Simulation summary

Within PBEsol, CsAuBr6 (R-3) (remark: doubtful: the cell is unstable against strain in DFT) is found to have a c11 of 15.71 GPa, a c12 of 7.98 GPa, a c13 of 6.79 GPa, a c33 of 25.11 GPa and a c44 of -1.80 GPa.